Simulation summary

- clean m-HfO2(001), Cl atom (bonded to Zr, and to Hf of the surface; one of 2 alike) of intact adsorbed ZrCl4, adsorbate coverage of 0.95 per nm²: PBEsol ΔSCF on r²SCAN+rVV10 geometries (remark: its lab check passed, but had no case like this; the surface is metastable, as it has a lower form; partly dissociated, with a bond stretched by over 18%; a bond of the surface opens) BE(Cl 2p3/2) relative to E_vac of the surface prior to adsorption (single-line experimental calibration) 204.18 eV
- hydroxylated (101) face of α-cristobalite SiO2 with 4.9 OH nm⁻² present as single silanols, band of the bend of OH bonded to Hf and Si (one mode per cell) at the reacting site after the step O-HfI3* + H2O → O-HfI2(OH)* + HI (earlier: HfI4 binds at O-H and loses I as HI), 1.6 nm² supercell: r²SCAN+rVV10 (remark: such values missed their lab check in r2SCAN+rVV10; the product may have lower forms) ω_harm 1170 cm^-1, harmonic frequency of the deuterated isotopologue (D replacing H) 887 cm^-1
- bare Si(100) p(2×2) surface with tilted dimers, C atom (in C4H10N; bonded to 2 H, N and C; one of 2 alike) of reacted Ta(NtBu)(NEt2)3 (split into C12H29N3Ta (on Si) and C4H10N (on Si)), adsorbate coverage of 0.42 per nm²: r²SCAN on r²SCAN+rVV10 geometries (remark: other products may be lower) C Bader charge (ground state) 0.47 e, final-state partial charge on C from Bader analysis, including the charge of the core hole -0.71 e, number of electrons gained by the adsorbate on core-hole formation from Bader analysis, which overestimates the charge transfer 0.19, max–min spread in initial-state C 1s chemical shifts among like atoms 0.11 eV
- GaN(0001), with three Cl for every four top Ga atoms, reaction Ga(OCH3)* + Cl* + CH3OH(g) → Ga(OCH3)2* + HCl(g) at a top Ga atom (originally bonded to 3 N and 2 Cl), 1.05 nm² cell: RPBE//r²SCAN+rVV10 (remark: not checked against measurements; a state may be metastable; the polar slab has an unscreened field) reaction energy ΔE for taking up the ligand 0.39 eV
- bare molybdenum (110) substrate, band of the umbrella of CH3 bonded to three Mo (one mode per cell) at the reacting site after the step AlMe3 → AlMe2* + Me*, 1.1 nm² supercell: r²SCAN+rVV10 (remark: such values missed their lab check in r2SCAN+rVV10; the product may have lower forms) ω_harm 1249 cm^-1, harmonic frequency of the deuterated isotopologue (D replacing H) 929 cm^-1